Calculated properties

| Formula | Space group | System | Method | Remark | Result |
|---|---|---|---|---|---|
| Heusler LiRhGa2 | - | neutral Rh-site vacancy, relative to the pure elements, supercell of 64 atoms | DFT (PBEsol) | - | energy of formation 1.8 eV |
| Zn3SSeTe | Imm2 | (100) slab, 6.1 Å thin film | r2SCAN meta-GGA | - | mean NN distance 2.390 Å; film thickness (nucleus to nucleus) 4.693 Å; closest atom–atom distance 2.297 Å |
| NbNi7 | P-6m2 | neutral Ni vacancy (site 3 of 3), 24-atom cell | DFT (PBEsol) | doubtful: the average over energy may be far from the value at the Fermi level itself, and can even change the other way | DOS near EF (about ±0.4 eV) 1.399 states/eV per atom |
| HfTa5W6 | Immm | - | HSE06 hybrid DFT | - | computed energy band gap 0.0 eV |
| HgSe | Pnma | two-dimensional crystal, 2-layer stack | HLE16 | - | electron affinity χ 5.3 eV |
| InGa3Al2Sb6 | C2 | - | mTASK | - | computed max. energy gap near EF 1.209 eV; computed electronic gap between occupied and empty levels 1.209 eV |
| LaRhAl2 | Cmcm | - | DFT (PBEsol) | - | θD^el 304.2 K |
| V3Te | Pm-3n | I-for-Te substitution, 1 out of 8 | r2SCAN+SOC | - | DOS near EF (about ±0.4 eV) 0.631 states/eV per atom |
| Sr2FeMoO6 | I4/m | (100) slab, 5.5 Å thin film | r2SCAN meta-GGA | - | electron affinity χ 2.8 eV |
| LaRhAsF | P4/nmm | - | DFT (PBEsol) | - | V/N 17 Å^3/atom |
| CaAu2In2 | I4/mmm | (100) surface, 4.3 Å film | DFT (PBEsol) | - | surface energy per unit area 0.8 J m⁻² |
| MgCdSi2P4 | I-4 | - | r2SCAN0 | - | computed max. energy gap near EF 2.930 eV; computed electronic gap between occupied and empty levels 2.930 eV |